Computed values

DFT-r2SCAN gives rhombohedral Li₂Sr₃Hf₈N₁₂ (lithium strontium hafnium nitride) (R3̄m, rhombohedral) (wavelength: 633, thickness: 10) a difference in %R between polarizations (λ = 633 nm) of 25 points.
DFT-PBEsol gives KNb3O7 (Pmmm) (wavelength: 633, thickness: 200) a difference in %R between polarizations (λ = 633 nm) of 72 points.
DFT-r2SCAN predicts that trigonal BaSrCu₂Si₂ (barium strontium copper silicide) (P3̄m1, trigonal) (wavelength: 633, thickness: 10) has a difference in %R between polarizations (λ = 633 nm) of 31 points.
DFT-r2SCAN gives hexagonal TaSeS (P6₃mc, hexagonal) a difference in %R between polarizations (λ = 633 nm) of 13 points.
DFT-r2SCAN predicts that triclinic Sr₂C₇P (P1̄, triclinic) (wavelength: 633, thickness: 10) has a difference in %R between polarizations (λ = 633 nm) of 11 points.
DFT-r2SCAN gives monoclinic Na₈PdBi₇Sb₂ (sodium palladium bismuth antimonide) (Pm, monoclinic) (wavelength: 633, thickness: 10) a difference in %R between polarizations (λ = 633 nm) of 69 points.
DFT-PBEsol gives tetragonal Li₅Pt₃Sb₃ (lithium platinum antimonide) (I4̄m2, tetragonal) (wavelength: 633, thickness: 10) a difference in %R between polarizations (λ = 633 nm) of 1 points.
DFT-r2SCAN gives rhombohedral Li₃Lu₂Te₄ (lithium lutetium telluride) (R3̄m, rhombohedral) (wavelength: 633, thickness: 10) a difference in %R between polarizations (λ = 633 nm) of 11 points.
DFT-r2SCAN gives tetragonal Cs₂SeI₄ (I4/mmm, tetragonal) (wavelength: 633, thickness: 10) a difference in %R between polarizations (λ = 633 nm) of 31 points.
DFT-PBEsol gives KMoO3 (Pm-3m) (wavelength: 633, thickness: 10) a difference in %R between polarizations (λ = 633 nm) of 0 points and a red-green coordinate a* minus yellow-blue coordinate b* of 72.
DFT-PBEsol gives RaBaCu4As4 (Cmmm) (wavelength: 633, thickness: 10) a difference in %R between polarizations (λ = 633 nm) of 28 points.
DFT-PBEsol predicts that tetragonal Lu₄S₅ (lutetium sulfide) (I4/m, tetragonal) (wavelength: 633, thickness: 200) has a difference in %R between polarizations (λ = 633 nm) of 9 points.
DFT-r2SCAN gives CaPd2Si2 (I4/mmm) a difference in %R between polarizations (λ = 633 nm) of 12 points, an intermediate-to-maximum principal plasma frequency ratio of 0.94, a mean imaginary relative permittivity ε″ due to interband transitions in the 800–2500 nm range of 31.1, an average 700–1350 nm optical absorption per particle volume for a small spherical nanoparticle in water of 5.4 μm² per μm³ and an average 400–700 nm optical absorption per particle volume for a small spherical nanoparticle in water of 32.4 μm² per μm³.
DFT-r2SCAN gives orthorhombic SeIBr₂ (Imm2, orthorhombic) (wavelength: 633, thickness: 10) a difference in %R between polarizations (λ = 633 nm) of 68 points.
r2SCAN+rVV10 gives Sc2HfSe4 (P2/c) (wavelength: 633, thickness: 200) a difference in %R between polarizations (λ = 633 nm) of 2 points.
DFT-r2SCAN gives orthorhombic Li₂PtH₂ (lithium platinum hydride) (Immm, orthorhombic) (wavelength: 633, thickness: 10) a difference in %R between polarizations (λ = 633 nm) of 72 points.
DFT-PBEsol predicts that cubic intermetallic LiMg₂Au (Fm3̄m, cubic) (wavelength: 633, thickness: 10) has a difference in %R between polarizations (λ = 633 nm) of 0 points.
DFT-PBEsol gives cubic intermetallic TcRuAl₂ (Fm3̄m, cubic) (wavelength: 633, thickness: 10) a difference in %R between polarizations (λ = 633 nm) of 0 points, an average 400–700 nm optical absorption per particle volume for a small spherical nanoparticle in water of 28.3 μm² per μm³, an average 700–1350 nm optical absorption per particle volume for a small spherical nanoparticle in water of 1.3 μm² per μm³ and a mean imaginary relative permittivity ε″ due to interband transitions in the 800–2500 nm range of 8.8.
DFT-PBEsol predicts that triclinic Na₇CdBC₅₇ (P1, triclinic) (wavelength: 633, thickness: 10) has a difference in %R between polarizations (λ = 633 nm) of 60 points and a red-green coordinate a* minus yellow-blue coordinate b* of 52.
r2SCAN+rVV10 predicts that tetragonal Sr₂NbO₄ (strontium niobium oxide) (P4/mmm, tetragonal) (wavelength: 633, thickness: 10) has a difference in %R between polarizations (λ = 633 nm) of 69 points.
DFT-PBEsol gives rhombohedral ordered Na₀.₅Li₂.₅Sn (R3m, rhombohedral) (wavelength: 633, thickness: 10) a difference in %R between polarizations (λ = 633 nm) of 0 points.
DFT-r2SCAN gives Sn2NbS2 (R3m) (wavelength: 633, thickness: 10) a difference in %R between polarizations (λ = 633 nm) of 17 points.